At the r2SCAN meta-GGA level, NbTiMo2Si4 (space group Pm) shows a ⟨dNN⟩ (Nb site, 7-fold coordination) of 2.634 Å.